First-principles data

- breaking of the Ge-O bond by HCl(aq) in germanium silicate modeled as the cluster GeF₃-OSi(OH)₃, associative mechanism, 3 additional explicit waters, preformed etchant complex at 1 mol/L: ωB97M-V/SMD//B3LYP-D4 (remark: this method missed its lab check) ΔE_el(TS4, H transfer) vs. separated reactants -88.2 kJ/mol, ΔE_elec of adduct IM4 relative to the isolated reactants -88.8 kJ/mol, electronic energy of TS5 (Ge–O bond cleavage) relative to the separated reactants -81.6 kJ/mol, product complex (PC) electronic energy relative to infinitely separated reactants -110.3 kJ/mol
- Si–N bond cleavage in SiF₃-NHCH₃ (a cluster model of SiCN) by F⁻ in aqueous solution, microsolvated by 3 extra waters, 1 mol/L etchant, associative route: ωB97M-V/SMD//B3LYP-D4 (remark: this method missed its lab check) E_elec rel. to isolated reactants (TS4, Si-N breaking) -113.4 kJ/mol, product complex (PC) electronic energy relative to infinitely separated reactants -159.9 kJ/mol